| Formula | Symmetry | Case | Method | Remark | Direction-averaged hole mass mh (harmonic mean) [m_e] |
|---|---|---|---|---|---|
| HfGeO4 | P-4m2 | at 4 GPa | GGA-PBE | doubtful | 1.647 |
| hexagonal GaBe2N2Cl | P-6m2 | in the unit cell of Be2LuN2Cl | GGA-PBE | doubtful | 0.888 |